With r²SCAN, we obtain for PdRu$_5$Si$_4$ (P4/mmm, No. 123) a phonon-limited basal-plane resistivity at 300 K of 14.31 μΩ-cm, a 300 K lattice-scattering resistivity along c of 82.54 μΩ-cm, an electron-phonon coupling parameter of 0.665 and an electronic mean free path ℓ at 300 K of 8.662 nm. Calculations on Au5Cd (P-62m) with PBEsol yield an electrical resistivity at 300 K of 4.4 μΩ-cm. With LDA+SOC, we obtain for NbO$_6$Pb$_2$Sc (P4/mmm, No. 123) (remark: doubtful) a hole effective mass m$_h$* harmonically averaged over directions of 0.436 m_0. Calculations on AlBa$_2$Cu (R3m, No. 160) with PBEsol (remark: without LO-TO splitting) yield a highest phonon wavenumber at q = 0 (without LO–TO splitting) of 232 cm⁻¹.